Calculated properties

At the ωB97X-D3(BJ) level, gaseous Cu(NEt2)⁺ (doublet, cation of: (diethylamido)copper) shows a Hirshfeld charge on the Cu atom of 0.61 e, a Hirshfeld charge on the diethylamido ligand of 0.39 e, a Hirshfeld spin population on the Cu atom of 0.07 and a Hirshfeld spin population on the diethylamido ligand of 0.93.
At the ωB97X-D3(BJ) level, gaseous Cu(acac)(OH2)⁺ (doublet, cation of: (acetylacetonato)(aqua)copper) (remark: a structure keeps a stray imaginary mode) shows a Hirshfeld charge on the Cu atom of 0.75 e, a Hirshfeld charge on the acetylacetonato ligand of 0.00 e, a Hirshfeld charge on the aqua ligand of 0.25 e, a Hirshfeld spin population on the Cu atom of 0.63, a Hirshfeld spin population on the acetylacetonato ligand of 0.35 and a Hirshfeld spin population on the aqua ligand of 0.02.
At the ωB97X-D3(BJ) level, gaseous CuCp(N2)⁻ (doublet, anion of: (cyclopentadienyl)(dinitrogen)copper) (remark: the ion is at best metastable) shows a Hirshfeld charge on the Cu atom of 0.33 e, a Hirshfeld charge on the cyclopentadienyl ligand of -0.70 e, a Hirshfeld charge on the dinitrogen ligand of -0.63 e, a Hirshfeld spin population on the Cu atom of 0.11, a Hirshfeld spin population on the cyclopentadienyl ligand of 0.03 and a Hirshfeld spin population on the dinitrogen ligand of 0.86.
At the ωB97X-D3(BJ) level, gaseous Cu(acac)(NCMe)⁻ (doublet, anion of: (acetonitrile)(acetylacetonato)copper) (remark: the ion is at best metastable) shows a Hirshfeld charge on the Cu atom of 0.31 e, a Hirshfeld charge on the acetylacetonato ligand of -0.64 e, a Hirshfeld charge on the acetonitrile ligand of -0.67 e, a Hirshfeld spin population on the Cu atom of 0.07, a Hirshfeld spin population on the acetylacetonato ligand of 0.01 and a Hirshfeld spin population on the acetonitrile ligand of 0.92.